{"formula": "CdNiF4", "sg": "#123", "xc": "LDA", "remark": "not the ground state", "energy of formation [eV per atom]": -1.84}
{"formula": "Sr2HfTiO6", "sg": "#123", "case": "+3% biaxial strain parallel to (110)", "xc": "GGA-PBEsol", "mean electron mass [electron masses]": 0.68}
{"formula": "PbZnTe2", "sg": "#140", "case": "under 3 GPa", "xc": "GGA-PBEsol", "lattice constant a [Å]": 7.711, "lattice constant c [Å]": 6.886, "density [g/cm³]": 8.562, "mean distance to the nearest neighbour [Å]": 2.814, "shortest distance from Zn to its first shell of neighbours [Å]": 2.652, "longest distance from Zn to its first shell of neighbours [Å]": 2.652}
{"formula": "orthorhombic KNbO3", "xc": "GW (G₀W₀@PBE)", "computed smallest direct gap [eV]": 4.066}
{"formula": "SrRuO2S", "sg": "#123", "xc": "MACE-MPA-0 (machine-learned potential)", "elastic constant C44 [GPa]": 14.78, "Poisson's ratio (Hill average)": 0.386}
{"formula": "HLuO2", "sg": "#31", "xc": "GGA-PBEsol", "computed band gap [eV]": 4.38}
{"formula": "Sn2GeSiO8", "sg": "Cmmm", "case": "+2.4% uniaxial strain along [001], other dimensions held", "xc": "GGA-PBEsol", "remark": "without LO-TO splitting", "top optical phonon [cm⁻¹]": 775}
{"formula": "BaPbTi2O6", "sg": "#38", "case": "[001] axis strained uniaxially by +1.6%", "xc": "GGA-PBEsol", "mean electron mass [electron masses]": 0.80}
{"formula": "BiGaO3", "sg": "#167", "xc": "GGA-PBEsol", "volume [Å³ per atom]": 11.6}
{"formula": "Ga5AlAs6", "sg": "#146", "xc": "GGA-PBE", "lowest optical phonon at the zone centre (negative if imaginary) [cm⁻¹]": 57.80}
{"formula": "Re2S3Se", "sg": "P3m1", "xc": "optB88-vdW", "volume [Å³ per atom]": 18.7}
{"formula": "Cr6BSnSi", "sg": "#174", "xc": "BLYP", "density of states within about 0.2 eV of the Fermi level [states/eV per atom]": 1.001}
{"formula": "W2MoS3Se3", "case": "free-standing 2D crystal, ΔL/L_0 = +3.6% along the in-plane direction orthogonal to a shortest lattice vector, other dimensions clamped", "xc": "GGA-PBEsol", "remark": "doubtful", "ionization potential [eV]": 5.44}
{"formula": "KAgCl2", "sg": "P-3m1", "xc": "PET-MAD-S 1.6 (machine-learned potential)", "volume [Å³ per atom]": 25.8}
{"formula": "BO2N", "case": "sheet", "xc": "GGA-PBEsol", "lattice constant a [Å]": 2.334, "lattice constant b [Å]": 2.750, "mean distance to the nearest neighbour [Å]": 1.434, "height between the outermost atoms [Å]": 2.620, "shortest distance from O to its first shell of neighbours [Å]": 1.370, "longest distance from O to its first shell of neighbours [Å]": 1.497}
{"formula": "KLaTi2O6", "sg": "I-42m", "xc": "GGA-PBE", "computed smallest direct gap [eV]": 2.029}